Calculated properties

With HSE06 ΔSCF on r2SCAN+rVV10 geometries, we obtain for a surface Al atom (bonded to 3 O, and to O of the adsorbate; 0.3 Å above the adsorbate-free surface's top heavy atom) beside intact adsorbed iPrOH on clean (0001) face of Al2O3 in the alpha phase (adsorbed at an areal density of 0.73/nm²) (remark: its calibration, in a metal, may not carry over) an Al 2p3/2 binding energy (referenced to the vacuum level of the adsorbate-free surface, calibrated to one measured line) of 78.51 eV. With r2SCAN + Landauer transport, we obtain for S solute at the bcc Mo Σ17(530)[001] STGB (interstitial solute, N/A = 3.46 nm⁻²) (remark: this method missed its lab check on pure metals' clean boundaries; the solute changed the boundary's structure; may not be converged) a ΔRA relative to the clean boundary of 0.143 fΩ m², an AR of 1.00 fΩ m², an electron reflection coefficient R (mean) of 54.6 % and an areal Landauer conductance of 0.5442 ×10¹⁵ S/m². Calculations on an O atom (bonded to 1 In and 2 Ga at 1.89 to 2.11 Å) in a-InGaO (In:Ga = 1:2) (pristine, quenched model 1) with r2SCAN with semicore states (remark: such values missed their lab check; a learned potential made the glass) yield a C_Q (e²qQ/h) of ¹⁷O of 4.56 MHz. Calculations on the Se–Rh pair (neutral atoms, isolated) (lowest-lying state found, measured from the free-atom dissociation limit) with scalar-relativistic CCSD(T) (remark: not checked against measurements) yield a two-body interaction energy at 1.6 Å separation of 6.037 eV, a two-body interaction energy at 1.8 Å separation of -0.374 eV and a two-body interaction energy at 2 Å separation of -2.695 eV. With r2SCAN on HSE06 geometries, we obtain for interstitial F next to interstitial F in InGaZnO4 in P2/m (Ga and Zn ordered in rows, charge -1, spin 1/2, about Cs symmetry, nucleus: O with 2 Zn at 1.91 to 2.04 Å and 2 Ga at 1.93 to 2.05 Å, 2.44 Å from the atom with the most spin, mean of 2 alike) (remark: this charge is never the stable one; in a test radical the isotropic part was over 25% off the all-electron value) a ¹⁷O A_iso of -13.1 MHz and a ¹⁷O anisotropic HFCC A_aniso (A∥ = A_iso + 2A_aniso) of -11.9 MHz. Calculations on C2H4 adsorbed on bare Co(0001) (coverage 1.19 per nm², intact) with r2SCAN+rVV10 (remark: this method missed its lab check) yield an adsorption energy, negative when adsorption is favourable of -1.38 eV. Calculations on a free-standing (-111) film of 8 cation layers cut from monoclinic (P21/c) Hf0.5Zr0.5O2 (Hf and Zr in alternate planes, bare) with r2SCAN+rVV10 (remark: this method missed its lab check) yield an interlayer relaxation between cation layers 1 and 2 relative to the bulk (numbered from the surface with the higher vacuum level) of 0.4 %, an interlayer relaxation between cation layers 2 and 3 relative to the bulk (numbered from the surface with the higher vacuum level) of 0.1 %, an interlayer relaxation between cation layers 3 and 4 relative to the bulk (numbered from the surface with the higher vacuum level) of 0.1 %, an interlayer relaxation between cation layers 4 and 5 relative to the bulk (numbered from the surface with the higher vacuum level) of 0.1 %, an interlayer relaxation between cation layers 5 and 6 relative to the bulk (numbered from the surface with the higher vacuum level) of 0.1 % and an interlayer relaxation between cation layers 6 and 7 relative to the bulk (numbered from the surface with the higher vacuum level) of 0.1 %. Calculations on non-polar orthorhombic (Pbcn) Hf0.5Zr0.5O2 (clamped to the polar phase's (111) plane at +3% biaxial strain, in its own lowest orientation, one quasi-random Hf16Zr16O64 cell) with GGA-PBEsol (remark: not checked against measurements) yield an energy difference from the polar Pca2_1 film, E − E_film(Pca2_1) of 44.2 meV per formula unit. With rev-vdW-DF2, we obtain for NHNH* on F-precovered Ir(111), 13.6 F nm⁻² (simulation cell of 1.03 nm² in the surface plane) a closest N(ads)–Ir(surf) contact of 1.99 angstrom, a length of the N–H bond in the adsorbed state of 1.03 angstrom and an adsorbate N–N bond length of 1.27 angstrom. Calculations on Lu-doped tetragonal (P42/nmc) HfO2 with Lu on 6.25% of cation sites and compensating vacancies on 1.56% of O sites (fully relaxed, single Hf30Lu2O63 SQS) with GGA-PBEsol (remark: not checked against measurements) yield an average high-frequency dielectric constant ε_∞ of 5.13. Calculations on the elementary step Nb(CH3O)2(ads) + H(ads) → Nb(CH3O)(ads) + CH3OH(ads) on the Si-terminated (10-12) surface of NbSi2 with optB88-vdW//rev-vdW-DF2 (remark: the same calculation in rev-vdW-DF2 missed its lab check; a lower path, on which other bonds change too, may exist; only an estimate, as no saddle converged) yield an activation energy relative to the separately adsorbed reactants of 1.93 eV. Calculations on Ni2B in I4/mcm, #140 (at the r2SCAN equilibrium geometry) with GGA-PBEsol yield a v_F (Fermi-surface average) of 3.88 ×10⁵ m/s. With r²SCAN, we obtain for interstitial H near the interfaces of the HfO2/SiO2/Si(001) structure (d = 0.2 Å into Si from interface 1, upper SiO2/Si(001) face, 2-fold Si coordination for q = +1, 1-fold for q = -1) (remark: one site in one model; the same calculation in HSE06 missed its lab check) an effective correlation energy U_eff at charge state 0 of 0.24 eV. Calculations on an ordinary Si-Si bond near the interface between SiO2 and Si(001) (model 2) (1.9 Å into the Si from interface 1, total charge 0, reaction: Si-Si + H2 → Si-H + H-Si) with r²SCAN (remark: one path at one site in one model; not checked against measurements) yield an activation barrier in the forward direction of 1.84 eV, an E_TS − E_FS of 1.90 eV and a ΔE = E_final − E_initial of -0.06 eV. Calculations on dissociative electron attachment to gas-phase BCl(PH3) producing BCl⁻ and PH3 with B2GP-PLYP-D3(BJ)//ωB97X-D3(BJ) (remark: not checked against measurements; a ground state's spin is unsure; the neutral has a lower form) yield a thermochemical reaction threshold ΔE(0 K) of 0.11 eV. Calculations on the O atom (of those within 4 Å) whose 1s level changes most at an O vacancy (charge +2) in a-InGaZnO (In:Ga:Zn = 10:1:1) with HSE06 ΔSCF on r2SCAN geometries (remark: not checked against measurements; a learned potential made the glass; without the cell's charged background, about 0.2 eV higher per unit of positive charge; some sites aren't minima in HSE06; some sites include a lasting rearrangement of the glass) yield a mean shift in O 1s core-electron binding energy (ΔCEBE) across 16 sites, measured from the oxygen average in the defect-free film of 0.44 eV, a lowest of 16 site-resolved oxygen 1s binding-energy shifts, with the oxygen mean in the defect-free film taken as zero of -0.30 eV, an O 1s core-level shift (CLS) from the mean O 1s BE of the defect-free film, maximum across 16 sites of 1.19 eV, an O 1s XPS binding energy shift from the oxygen average of the defect-free film, mean of the 3 sites coordinated to 3 In and 1 Zn of 0.44 eV and a mean shift in O 1s core-electron binding energy (ΔCEBE) across the 6 sites whose first coordination shell is 4 In, measured from the O average in the defect-free film of 0.31 eV. Calculations on R-stacked bilayer WS2 sliding from the AbA BcB to the AbA CaC configuration (at 4 GPa vertical pressure, sites listed from the bottom up, capitals for anions) with r2SCAN+rVV10 (remark: not checked against measurements) yield a lattice constant (fixed at the monolayer value) of 3.173 angstrom, a change in electrostatic potential difference across the slab (vacuum above minus vacuum below) of 209.6 mV, a switchable 2D polarisation (half the magnitude of the change in vertical dipole per unit area) of 0.928 pC/m, an activation energy for interlayer sliding of 34.74 meV per unit cell, a sliding energy barrier per unit area of 3.984 meV/Å² and a max. interlayer shear stress of 1090 MPa. Calculations on the Os–Pt pair (neutral atoms, isolated) (lowest-lying state found, measured from the free-atom dissociation limit) with scalar-relativistic PBE0 (remark: not checked against measurements) yield a two-body interaction energy at 0.45 Å separation of 7769.3 eV, a two-body interaction energy at 0.5 Å separation of 5427.1 eV, a two-body interaction energy at 0.6 Å separation of 2765.8 eV, a two-body interaction energy at 0.7 Å separation of 1523.2 eV, a two-body interaction energy at 0.8 Å separation of 874.1 eV and a two-body interaction energy at 0.9 Å separation of 515.3 eV. Calculations on distorted cubic TaN(100), bare, with adsorbed COS (coverage 0.65 × 10¹⁴ cm⁻², molecular state) with r2SCAN+rVV10 (remark: the thin slab distorts; the surface is metastable, as it has a lower form; a bond of the surface opens) yield a shortest bond length between an S atom of the adsorbate and an Ta atom of the surface of 2.37 angstrom, a shortest bond length between an C atom of the adsorbate and an Ta atom of the surface of 2.32 angstrom, a shortest bond length between an O atom of the adsorbate and an Ta atom of the surface of 1.94 angstrom, a shortest bond length between an C atom of the adsorbate and an N atom of the surface of 1.42 angstrom, a largest-magnitude change in C-O bond length on adsorption (signed) of 0.247 angstrom and a largest-magnitude change in S-C bond length on adsorption (signed) of 0.236 angstrom. Calculations on a Zn atom (bonded to 4 O; 3.73 Å from the defect) at interstitial H (charge -1; as a hydroxyl; nearest metals Zn at 2.5 Å, In at 2.7 Å, Ga at 2.7 Å, Ga at 2.9 Å and Ga at 3.0 Å) in a-InGaZnO (In:Ga:Zn = 2:1:2) with HSE06 on r2SCAN geometries (remark: such values missed their lab check; a learned potential made the glass; it may ionize in a larger cell; metals trap two of the electrons, and in HSE06 such forms are almost never as stable as charge +1; includes a lasting rearrangement of the glass; the sign means little, as η is near 1) yield a ⁶⁷Zn NMR quadrupolar coupling parameter C_Q of -19.2 MHz. With r2SCAN-D4/SMD//B3LYP-D4, we obtain for the breaking of the Si-N bond of the SiN_x model cluster Si(NH2)3-NHSiF3 by the HF/H3O⁺ pair in water (associative route in 1 M pre-associated etchant with 3 extra explicit solvent waters) (remark: this method missed its lab check) a complexation free energy at 25 °C (reactant complex minus separated reactants) of -24.6 kJ/mol, a G(TS1) − G(separated reactants) for Si–O bond formation with H transfer at 25 °C of -1.8 kJ/mol, a relative Gibbs energy of intermediate 1 (adduct, 25 °C, separated reactants = 0) of -44.6 kJ/mol, a ΔG(IM2) relative to isolated reactants (adduct, T = 25 °C) of -87.3 kJ/mol, a G(TS3, H transfer) − G(isolated reactants) at 25 °C of -76.0 kJ/mol and a G(INT3, adduct) − G(separated reactants) at 25 °C of -83.9 kJ/mol. With r²SCAN, we obtain for fluorite-type CoSi2 in Fm-3m (r2SCAN structure) a v_F (Fermi-surface average) of 8.18 ×10⁵ m/s. Calculations on the elementary step cyclo-C6* → open-chain C6* over Si-terminated NiSi2(111) (chain-C6: a chain of bare carbon atoms, ring-C6: a ring of bare carbon atoms) with harmonic transition-state theory on rev-vdW-DF2 (remark: this method missed its lab check on barriers; the surface itself rearranges) yield a log10 of the forward rate constant in s⁻¹ at 200 °C of 7.1, a log10 of the forward rate constant in s⁻¹ at 300 °C of 8.2, a log10 of the forward rate constant in s⁻¹ at 400 °C of 9.0 and a log10(k_−1/s⁻¹), reverse step, T = 300 °C of -5.9. Calculations on the reaction P-O + HF → P-F + H-O of one molecule with one P-O bond in P2O5-SiO2 glass with an atomic ratio Si:P of 8:1 (model composition Si32P4O74) (single site chosen for a low-energy product: bond length 1.59 Å, P under attack with 4 O neighbors, departing O with 2 P neighbors and a bond angle of 132°) with PBE0-D3(BJ) on r2SCAN+rVV10 geometries (remark: the same calculation in r2SCAN+rVV10 missed its lab check on reaction energies; the glass is a bond-switching model) yield an energy of reaction from the separated gas molecule and glass, negative when energetically favored of -0.57 eV.